Computed values

* GaN(0001) at θ(F) = 0.75 ML with respect to top-layer Ga, reaction Ga(NMe2)* + F* + HNMe2(g) → Ga(NMe2)2* + HF(g) at a top Ga atom (originally bonded to 3 N and 3 F), cell area 1.40 nm²: HSE06-D3(BJ)//r2SCAN+rVV10 (remark: not checked against measurements; a state may be metastable; the polar slab has an unscreened field) ΔE of ligand uptake 0.33 eV
* (110) surface of CuCl, reaction Cu* + Cl* + H(Me2amd)(g) → Cu(Me2amd)* + HCl(g) (Me2amd = N,N'-dimethylacetamidinate) at a top Cu atom (originally bonded to 3 Cl), cell area 1.60 nm²: rev-vdW-DF2//r2SCAN+rVV10 (remark: not checked against measurements; the whole slab distorted, so it may not be the real surface) ΔE of ligand uptake -0.09 eV
* YF3(010) with one added YF3 unit, reaction Y* + F* + SiCl4(g) → YCl* + SiFCl3(g) at the added Y atom (originally bonded to 6 F), cell area 1.66 nm²: RPBE//r2SCAN+rVV10 (remark: not checked against measurements) ΔE of ligand uptake -0.31 eV
* FeF3(01-12) surface at its five-coordinated site, reaction FeCl* + F* + SiCl4(g) → FeCl2* + SiFCl3(g) at a top Fe atom (originally bonded to 5 F), cell area 1.33 nm²: rev-vdW-DF2//r2SCAN+rVV10 (remark: not checked against measurements; a state may be metastable) ΔE of ligand uptake -0.29 eV
* GaF3(01-12) surface at its five-coordinated site, reaction Ga* + N2H4(g) → Ga(N2H4)* at a top Ga atom (originally bonded to 5 F), cell area 2.01 nm²: RPBE//r2SCAN+rVV10 (remark: not checked against measurements) ΔE of ligand uptake -1.59 eV
* (110) surface of ZnF2, reaction Zn* + F* + H2O(g) → Zn(OH)* + HF(g) at a top Zn atom (originally bonded to 5 F), cell area 1.65 nm²: rev-vdW-DF2//r2SCAN+rVV10 (remark: not checked against measurements) ΔE of ligand uptake -0.03 eV
* (10-10) surface of LaCl3, reaction La* + SMe2(g) → La(SMe2)* at a top La atom (originally bonded to 8 Cl), cell area 1.96 nm²: HSE06-D3(BJ)//r2SCAN+rVV10 (remark: not checked against measurements) ΔE of ligand uptake -1.09 eV
* rutile SnO2(110) fluorinated to a coverage of 9.3 F atoms/nm², reaction Sn(CH3)2* + F* + Al(CH3)3(g) → Sn(CH3)3* + AlF(CH3)2(g) at a top Sn atom (originally bonded to 5 O and 1 F), cell area 1.29 nm²: RPBE//r2SCAN+rVV10 (remark: not checked against measurements; a state may be metastable; sensitive to the slab's thickness) ΔE of ligand uptake -1.04 eV
* amorphous-state ZrF4, reaction Zr* + F* + SiI4(g) → ZrI* + SiFI3(g) at a top Zr atom (originally bonded to 6 F), cell area 1.39 nm²: HSE06-D3(BJ)//r2SCAN+rVV10 (remark: not checked against measurements; one site of one small amorphous model) ΔE of ligand uptake -0.14 eV
* (110) surface of CuBr, reaction Cu(NH3)* + NH3(g) → Cu(NH3)2* at a top Cu atom (originally bonded to 3 Br), cell area 1.78 nm²: RPBE//r2SCAN+rVV10 (remark: not checked against measurements; a state is an ion pair, not a neutral adsorbed molecule; the whole slab distorted, so it may not be the real surface) ΔE of ligand uptake -0.48 eV
* clean (01-12)-oriented α-Fe2O3 slab, reaction Fe(hfac)* + Hhfac(g) → Fe(hfac)2* + H* (on O) at a top Fe atom (originally bonded to 5 O), cell area 1.35 nm²: HSE06-D3(BJ)//r2SCAN+rVV10 (remark: not checked against measurements; a state may be metastable; crowded by its periodic images) ΔE of ligand uptake -0.94 eV
* α-Al2O3(0001) slab with a fluorinated surface holding 15.3 F per nm², reaction Al(dmae)2* + F* + Hdmae(g) → Al(dmae)3* + HF(g) (dmae = 2-dimethylaminoethoxide) at a top Al atom (originally bonded to 3 O and 3 F), cell area 1.37 nm²: RPBE//r2SCAN+rVV10 (remark: not checked against measurements; a state may be metastable; crowded by its periodic images) ΔE of ligand uptake 2.00 eV
* (001) surface of SnF4, reaction SnBr* + F* + HBr(g) → SnBr2* + HF(g) at a top Sn atom (originally bonded to 6 F), cell area 1.65 nm²: rev-vdW-DF2//r2SCAN+rVV10 (remark: not checked against measurements; a state may be metastable) ΔE of ligand uptake 0.48 eV
* (110)-oriented rutile TiO2 with a bare surface, reaction Ti(acnac)* + Hacnac(g) → Ti(acnac)2* + H* (on O) (acnac = 4-iminopent-2-en-2-olate) at a top Ti atom (originally bonded to 5 O), cell area 1.15 nm²: r2SCAN+rVV10 (remark: not checked against measurements; a state may be metastable; crowded by its periodic images; sensitive to the slab's thickness) ΔE of ligand uptake -0.47 eV
* (111) surface of CdF2, reaction Cd* + CO(g) → Cd(CO)* at a top Cd atom (originally bonded to 7 F), cell area 1.50 nm²: ωB97M-V//r2SCAN+rVV10 (remark: not checked against measurements) ΔE of ligand uptake -0.32 eV
* fluorinated m-ZrO2(-111), F areal density 18.0 × 10¹⁴ cm⁻², reaction Zr* + F* + Si(CH3)3(OCH3)(g) → Zr(OCH3)* + SiF(CH3)3(g) at a top Zr atom (originally bonded to 6 F; already out on the surface, 6.4 Å from its lattice site), surface: rebuilt, cell area: 1.33 nm²: r2SCAN+rVV10 (remark: not checked against measurements; includes a rearrangement of the surface; the surface has many rebuilt forms, and lower ones may exist; the surface is metastable, as it has a lower form) ΔE of ligand uptake -0.53 eV
* (111) surface of CaF2, reaction Ca(NMe2)* + F* + HNMe2(g) → Ca(NMe2)2* + HF(g) at a top Ca atom (originally bonded to 7 F), cell area 1.52 nm²: r2SCAN+rVV10 (remark: not checked against measurements; a state may be metastable) ΔE of ligand uptake 2.17 eV
* amorphous-state HfOF2, reaction Hf(C2H5)* + F* + C2H6(g) → Hf(C2H5)2* + HF(g) at a top Hf atom (originally bonded to 6 F), cell area 1.39 nm²: rev-vdW-DF2//r2SCAN+rVV10 (remark: not checked against measurements; a state may be metastable; one site of one small amorphous model) ΔE of ligand uptake 2.30 eV
* fluorinated bixbyite Y2O3(111), with 3.1 F per nm², reaction YI2* + F* + HI(g) → YI3* + HF(g) at a top Y atom (originally bonded to 3 O and 3 F), 1.94 nm² cell: RPBE//r2SCAN+rVV10 (remark: not checked against measurements; a state may be metastable) ΔE of ligand uptake 0.66 eV
* MgF2(110), reaction Mg(THF)* + THF(g) → Mg(THF)2* at a top Mg atom (originally bonded to 5 F), 1.58 nm² cell: RPBE//r2SCAN+rVV10 (remark: not checked against measurements; a state may be metastable) ΔE of ligand uptake 0.91 eV
* (10-14) surface of MnCl2, reaction Mn* + CH3CN(g) → Mn(CH3CN)* at a top Mn atom (originally bonded to 5 Cl), cell area 1.58 nm²: rev-vdW-DF2//r2SCAN+rVV10 (remark: not checked against measurements) ΔE of ligand uptake -0.78 eV
* (111) surface of BaF2, reaction BaCl* + F* + SiCl4(g) → BaCl2* + SiFCl3(g) at a top Ba atom (originally bonded to 7 F), cell area 1.48 nm²: HSE06-D3(BJ)//r2SCAN+rVV10 (remark: not checked against measurements) ΔE of ligand uptake -0.78 eV
* ZrF4 (β polymorph), (100) surface, reaction Zr(CH3COO)3* + F* + CH3COOH(g) → Zr(CH3COO)4* + HF(g) at a top Zr atom (originally bonded to 6 F), cell area 1.54 nm²: ωB97M-V//r2SCAN+rVV10 (remark: not checked against measurements; a state may be metastable) ΔE of ligand uptake 0.77 eV
* CrF3(01-12) surface at its five-coordinated site, reaction Cr* + F* + Hacac(g) → Cr(acac)* + HF(g) at a top Cr atom (originally bonded to 5 F), cell area 1.27 nm²: ωB97M-V//r2SCAN+rVV10 (remark: not checked against measurements) ΔE of ligand uptake -1.57 eV